Calculated properties

We ran r2SCAN meta-GGA on an O atom (bonded to 2 In, 1 Ga and 1 Zn; 3.04 Å from the defect) at interstitial H (charge +1; as a hydroxyl; nearest metals Zn at 2.2 Å, In at 2.5 Å, In at 2.6 Å, In at 2.7 Å and In at 2.9 Å) in a-InGaZnO (In:Ga:Zn = 10:1:1) (remark: such values missed their lab check; a learned potential made the glass) and found that its nuclear quadrupole coupling constant C_Q of ¹⁷O is -2.45 MHz and its EFG asymmetry parameter η is 0.86.
We ran RPBE//r2SCAN+rVV10 on the reaction Si-H* + GaEt3 → Si-GaEt2* + C2H6 (ligand exchange on a hydrogen-ended surface) on Si(100)-(2×1), with one H on each dimer atom (1.18 nm² cell) (remark: not checked against measurements) and found that its reaction barrier with respect to the adsorbed initial state is 1.14 eV, its ΔE‡ relative to separated reactants is 1.63 eV, its reverse activation barrier Ea,r with respect to the adsorbed products is 1.78 eV and its largest energy rise from any state to any later state along the reaction coordinate, including product desorption is 1.63 eV.
We ran rev-vdW-DF2//r2SCAN+rVV10 on pyridine adsorbed on a-SiO2 (4.1 OH/nm²) (1.45 nm² periodic slab model) (remark: not checked against measurements; one patch of a glass that a learned potential made; the slab has a lower form) and found that its adsorption energy of the intact molecule, negative when bound is -1.15 eV.
When bcc Mo(100) surface with one N adatom per surface cell (cell cross-section parallel to the surface: 159 Å²) is calculated with r2SCAN + Boltzmann transport (remark: this method missed its lab check; the bare face reconstructs in this cell), the diffuse scattering fraction 1 - p (0 for specular scattering) is 0.735, the dρ/d(1/t) per surface in the thick-film limit is 9.40 μΩ cm nm, the diffuse surface scattering cross section per defect is 16.0 Å² and the increase in ρt over the clean surface, normalized to 1 defect per nm² is 2.04 μΩ cm nm.
When a surface Ru atom (bonded to 6 Al and 4 Ru, and to Si of the adsorbate; level with the adsorbate-free surface's top heavy atom) beside reacted SiI4 (split into ISi (on Ru) and 3 × I (on Ru)) on bare RuAl (110) substrate (surface coverage 1.00 nm⁻²) is calculated with PBEsol ΔSCF on r2SCAN+rVV10 geometries (remark: its lab check passed, but had no case like this; other products may be lower), the ruthenium 3d5/2 core-electron binding energy shift (ΔCEBE) from the same level in the substrate is 0.13 eV.
We ran r2SCAN+rVV10 on Fe_S defect in a free-standing 2H-MoS2 monolayer (remark: a lower bound, as the guest's own compounds aren't counted; not checked against measurements) and found that its energy of formation when neutral, molybdenum-rich, taking iron from its bcc crystal is 2.70 eV and its energy of formation when neutral, sulfur-rich, taking iron from its bcc crystal is 4.09 eV.
We ran r2SCAN+rVV10 with PBEsol's Born charges and ε∞ on CaGeO3 (perovskite) (space group Pnma, unstressed, pseudo-cubic axes ordered a ≤ b ≤ c, fixed-strain monodomain response at 0 K) (remark: not checked against measurements) and found that its large-signal permittivity along a over ±1 MV/cm is 17.8, its induced polarization P_ind (1 MV/cm, E ∥ a) is 1.49 μC/cm2 and its energy storage density (ESD) for a field of 1 MV/cm parallel to a is 0.75 J/cm³.
We ran rev-vdW-DF2 on an ordered monolayer of the phosphonic acid C12H27O3P (R-PO(OH)2 → RPO3* + H2, R = dodecyl) on pristine Ta(110) (areal density 4.35 nm⁻², 1-molecule supercell) (remark: this kind of calculation missed its lab check; such changes were mostly too negative) and found that its change in work function after coating (Δφ) is -2.16 eV.